Calculated properties

When K3AgO2 (space group Pnnm) is calculated with r²SCAN shifted to the HSE06 gap, the refractive index at long wavelengths is 1.80, the electronic permittivity is 3.26, the refractive index at 589 nm is 1.87, the birefringence at long wavelengths is 0.056, the birefringence at 589 nm is 0.064 and the Abbe number is 15. We ran r²SCAN shifted to the HSE06 gap on NaTlTiO3 (space group C2/c) and found that its refractive index at long wavelengths is 2.16, its electronic permittivity is 4.68, its refractive index at 589 nm is 2.25, its birefringence at long wavelengths is 0.099, its birefringence at 589 nm is 0.111 and its Abbe number is 19. When MgHgF6 (space group R-3) is calculated with r²SCAN shifted to the HSE06 gap, the refractive index at long wavelengths is 1.95, the electronic permittivity is 3.81, the refractive index at 589 nm is 2.15, the birefringence at long wavelengths is 0.040, the birefringence at 589 nm is 0.059 and the onset of direct absorption at 1 per μm is 2.96 eV. We ran r²SCAN+rVV10 shifted to the HSE06 gap on C9H8ClN9O6 (space group P-1) and found that its refractive index at long wavelengths is 1.91, its electronic permittivity is 3.66, its refractive index at 589 nm is 2.11, its birefringence at long wavelengths is 0.538, its birefringence at 589 nm is 0.872 and its onset of direct absorption at 1 per μm is 2.55 eV. When C10H14O4 (space group C2) is calculated with r²SCAN+rVV10 shifted to the HSE06 gap, the refractive index at long wavelengths is 1.60, the electronic permittivity is 2.55, the refractive index at 589 nm is 1.61, the birefringence at long wavelengths is 0.032, the birefringence at 589 nm is 0.033 and the Abbe number is 79. We ran r²SCAN shifted to the HSE06 gap on AcSc(BO3)2 (space group R-3) and found that its refractive index at long wavelengths is 1.78, its electronic permittivity is 3.17, its refractive index at 589 nm is 1.80, its birefringence at long wavelengths is 0.063, its birefringence at 589 nm is 0.066 and its Abbe number is 58. We ran r²SCAN+rVV10 shifted to the HSE06 gap on Bi2Sb2Te3Se3 (space group R3m) and found that its refractive index at long wavelengths is 4.87, its electronic permittivity is 23.7, its refractive index at 589 nm is 5.98, its birefringence at long wavelengths is 0.387, its birefringence at 589 nm is 0.311 and its onset of direct absorption at 1 per μm is 0.74 eV. We ran r²SCAN+rVV10 shifted to the HSE06 gap on Rb3PS4 (space group Pnma) and found that its refractive index at long wavelengths is 1.92, its electronic permittivity is 3.68, its refractive index at 589 nm is 1.97, its birefringence at long wavelengths is 0.008, its birefringence at 589 nm is 0.010 and its Abbe number is 24. When CaMnOS (space group Pnma) is calculated with r²SCAN shifted to the HSE06 gap, the refractive index at long wavelengths is 2.12, the electronic permittivity is 4.51, the refractive index at 589 nm is 2.21, the birefringence at long wavelengths is 0.109, the birefringence at 589 nm is 0.138 and the Abbe number is 17. When elpasolite K2NaScF6 (space group Fm-3m) is calculated with r²SCAN shifted to the HSE06 gap, the refractive index at long wavelengths is 1.43, the electronic permittivity is 2.04, the refractive index at 589 nm is 1.43, the Abbe number is 89, the onset of direct absorption at 1 per μm is 9.25 eV and the calculated onset above band gap is 0.08 eV. We ran r²SCAN+rVV10 shifted to the HSE06 gap on BiCuO2 (space group P21/m) and found that its refractive index at long wavelengths is 2.48, its electronic permittivity is 6.17, its refractive index at 589 nm is 2.75, its birefringence at long wavelengths is 0.194, its birefringence at 589 nm is 0.418 and its onset of direct absorption at 1 per μm is 2.24 eV. When Tl2CaO2 (space group R-3m) is calculated with r²SCAN+rVV10 shifted to the HSE06 gap, the refractive index at long wavelengths is 2.61, the electronic permittivity is 6.83, the refractive index at 589 nm is 2.93, the birefringence at long wavelengths is 0.114, the birefringence at 589 nm is 0.193 and the onset of direct absorption at 1 per μm is 2.44 eV.